monoclinic HfO2 in P2_1/c, #14, C on the O site next to Sn on the Hf site, charge +1, spin 1/2, on the O site with 3 Hf at a mean 2.08 Å, about C1 symmetry, nucleus: O with 3 Hf at 2.10 to 2.16 Å, 2.72 Å from the atom with the most spin; HSE (remark: this charge is never the stable one); isotropic ¹⁷O hyperfine coupling a -12.3 MHz; axial ¹⁷O hyperfine coupling b (A∥ = a + 2b) -5.40 MHz; quadrupole coupling eQVzz/h of ¹⁷O 1.25 MHz; field-gradient asymmetry η 0.53; net spin on the atom (in its Voronoi cell) 0.035 electrons; net s spin on the atom (in its PAW sphere) 0.002 electrons
monoclinic ZrO2 in P21/c, Ru on Zr's site, charge -1, spin 1/2, about C1 symmetry, nucleus: O with 1 Ru at 1.99 Å and 2 Zr at 2.02 to 2.14 Å, 1.99 Å from the atom with the most spin; r²SCAN on HSE06 geometries (remark: in a test radical the isotropic part was over 25% off the all-electron value); isotropic ¹⁷O hyperfine coupling a -3.13 MHz; axial ¹⁷O hyperfine coupling b (A∥ = a + 2b) -6.48 MHz
α-Al2O3, C on the Al site next to Ca on the Al site, charge -1, spin 1/2, about C1 symmetry, nucleus: O with 1 C at 1.43 Å and 3 Al at 1.91 to 2.11 Å, 1.43 Å from the atom with the most spin; PBEsol on HSE06 geometries; isotropic ¹⁷O hyperfine coupling a -35.1 MHz; axial ¹⁷O hyperfine coupling b (A∥ = a + 2b) -9.68 MHz; quadrupole coupling eQVzz/h of ¹⁷O -7.13 MHz; net spin on the atom (in its Voronoi cell) 0.054 electrons
rutile GeO2, Ga on the Ge site, charge 0, spin 1/2, about Cs symmetry, nucleus: O with 3 Ge at 1.89 to 1.90 Å, 2.64 Å from the atom with the most spin, mean of 2 alike; DD-PBE0 on HSE06 geometries; isotropic ¹⁷O hyperfine coupling a -4.05 MHz; axial ¹⁷O hyperfine coupling b (A∥ = a + 2b) -5.83 MHz; quadrupole coupling eQVzz/h of ¹⁷O 7.62 MHz; net spin on the atom (in its Voronoi cell) 0.029 electrons